A (0 0 1)-oriented surface of SnPdLa (Pnma) (15.8 Å film) was studied in PBEsol, where its N(E) within ~0.2 eV of EF equals 0.704 states/eV per atom.